Calculated properties

Task: estimate the HSEsol result for LaBiAl2O6 (P4/nbm) (remark: doubtful: it includes the strain energy of another functional's geometry).
Answer: energy per atom referenced to the I-42m atomic arrangement 2.795 meV atom⁻¹

Task: estimate the PBE+D3 result for copper zinc tin selenide (Pmm2) (remark: doubtful: it includes the strain energy of another functional's geometry).
Answer: energy per atom referenced to the I-42m atomic arrangement 27.53 meV atom⁻¹

Q: What does PBE give for BaLi2SnSe4 (P-42c)?
A: The energy per atom referenced to the I-42m atomic arrangement is 153.5 meV atom⁻¹ and the harmonic average of the effective mass of holes over crystal directions is 1.121 m0.

Task: estimate the r2SCANh result for ordered InAs0.75Sb0.25 (Pc) (remark: doubtful: it includes the strain energy of another functional's geometry).
Answer: energy per atom referenced to the I-42m atomic arrangement 1.475 meV atom⁻¹

Q: What does PBE give for ordered Hf0.75Zr0.25O2 (P-1)?
A: The energy per atom referenced to the I-42m atomic arrangement is -0.201 meV atom⁻¹.

Q: What does PBE give for ordered Mg0.25Zn0.75O (Amm2)?
A: The energy per atom referenced to the I-42m atomic arrangement is 0.874 meV atom⁻¹.